amorphous 3:2:1 indium-gallium-zinc oxide, Ga atom (bonded to 4 O; 3.37 Å from the defect) at interstitial H (charge -1; as H on metal; nearest metals In at 1.9 Å, In at 1.9 Å, Zn at 2.3 Å, In at 2.7 Å and Ga at 3.3 Å) by HSE06 on r2SCAN geometries (remark: such values missed their lab check; a learned potential made the glass; usually not the lowest form at this charge) → quadrupole coupling C_Q of ⁷¹Ga 20.5 MHz
cubic tantalum(IV) carbide in Fm-3m, self-supporting film (orientation (100), thickness 2.23 nm), 10 atomic layers thick, [001] transport direction, T = 300 K by PBEsol on rescaled r2SCAN geometries (remark: not checked against measurements) → ballistic conductance per width 25.9 G₀/nm, ballistic conductance per cross-sectional area 0.903 ×10¹⁵ S/m², ratio to the bulk's ballistic conductance per area 0.950, ratio to the bulk's conductivity (at the same constant relaxation time) 0.852
fluorinated α-phase Al2O3(0001) with 15.3 F per square nanometre, ligand transfer F* + Si(CH3)3(OCH3) → OCH3* + SiF(CH3)3, which hands OCH3 to a top Al atom (originally bonded to 3 O and 3 F), cell area 1.37 nm² by r2SCAN+rVV10 → zero-point correction to the activation barrier (from the adsorbed state) -0.03 eV, zero-point correction to the transition-state energy (relative to the separated reactants) -0.03 eV, zero-point correction to the adsorption energy before reaction 0 eV
gaseous LaO(OH), name: hydroxooxolanthanum by G0W0@ωB97X-D3(BJ)//ωB97X-D3(BJ) (remark: not checked against measurements) → binding energy of occupied level 7 (counted from the highest, with levels of like energy grouped) 25.1 eV, binding energy of occupied level 8 (counted from the highest, with levels of like energy grouped) 27.7 eV, binding energy of occupied level 9 (counted from the highest, with levels of like energy grouped) 28.7 eV
reaction 2 Ni(iPr-amd)2(g) + 6 Al(CH3)2Cl(g) → Ni2Al3(s) + 3 Al(CH3)Cl2(g) + 2 HiPr-amd(g) + 2 CH3CHCH2(g) + 2 CH3CCH(g) + 2 CH3CN(g) + 7/2 C2H2(g) + 2 HCN(g) + 12 H2(g), HiPr-amd: N,N'-diisopropylacetamidine, iPr-amd: N,N'-diisopropylacetamidinate by ωB97M(2) with measured sublimation enthalpies and rev-vdW-DF2's formation energy of the solid (remark: the same calculation in ωB97M-V missed its lab check) → reaction enthalpy at 298 K 16.82 eV
monoclinic zirconium oxide in P21/c, Tc incorporated on the Zr sublattice, charge +2, spin 1/2, about C1 symmetry, nucleus: Tc with 7 O at 1.81 to 2.34 Å, part of the defect and with the most spin by HSE06 → net spin on the atom (in its Voronoi cell) 0.806 electrons, net s spin on the atom (in its PAW sphere) 0.004 electrons, net p spin on the atom (in its PAW sphere) 0.004 electrons, net d spin on the atom (in its PAW sphere) 0.780 electrons
amorphous oxide of In and Ga in the atomic ratio 2:1, no defects by r2SCAN with semicore states (remark: such values missed their lab check; a learned potential made the glass) → mean size of the quadrupole coupling C_Q of ⁷¹Ga (highest of 8 quenched samples) 21.1 MHz, scatter (1σ) of the mean size of the quadrupole coupling C_Q of ⁷¹Ga (over 8 quenched samples) 1.6 MHz
luzonite AlGa3As4, Ti incorporated on the Al sublattice, ordered alloy by DD-RSH-CAM (remark: less sure for a partly filled d or f shell; this method missed its lab check) → transition level above valence band (+1/0) 0.27 eV, transition level below conduction band (+1/0) 1.62 eV, transition level above valence band (0/-1) 1.26 eV, transition level below conduction band (0/-1) 0.63 eV
atomic H adsorbed on Ir(111) precovered with 1.2 (Cp) per nm², 1.61 nm² cell by optB88-vdW//rev-vdW-DF2 (remark: the same calculation in rev-vdW-DF2 missed its lab check on clean surfaces; the clean surface's cell may differ in width) → change in adsorption energy from the clean surface (positive if weaker) 0.02 eV
layered hexagonal (held flat) AlN with Mg on 4.17% of the cation sites and Ge on 4.17% of the cation sites, stress-free, one quasi-random Al44Mg2Ge2N48 cell by HSE06 on r2SCAN+rVV10 geometries (remark: not checked against measurements) → highest filled level relative to the wurtzite phase's (aligned at the anions) 1.02 eV, lowest empty level relative to the wurtzite phase's (aligned at the anions) -0.01 eV
bare (111)-oriented platinum surface, ordered monolayer of the amine C10H6F17N (R-NH2 → RNH2*, R = 1H,1H,2H,2H-perfluorodecyl) by r2SCAN+rVV10 on rev-vdW-DF2 geometries (remark: not checked against measurements; a small difference, which magnifies errors) → reaction energy per added molecule (on going from 2.50 to 3.00 per nm², negative if favourable) -1.9 eV, reaction energy per added molecule (on going from 3.00 to 3.75 per nm², negative if favourable) -1.5 eV
pristine MgO(100) surface, ligand transfer O* + SOF2 → O-SOF* + F*, which hands F to a top Mg atom (originally bonded to 5 O), cell area 1.41 nm² by r2SCAN+rVV10 (remark: not checked against measurements) → adsorption energy before reaction (negative if bound) -1.77 eV, reaction energy (from the separated reactants to the product, at the best site found) -1.21 eV